DFT results

* Na2TlInF6 (R3, no. 146), applied [0001]–[11-20] shear of +4.5%: r2SCAN meta-GGA avg. NN distance rNN 2.171 Å, shortest In–neighbor distance in the first coordination shell 2.077 Å, longest In–neighbour distance in the first coordination sphere 2.112 Å
* WVSe3Te (P3m1, no. 156): HSE06+D3(BJ) calculated energy band gap 0.0 eV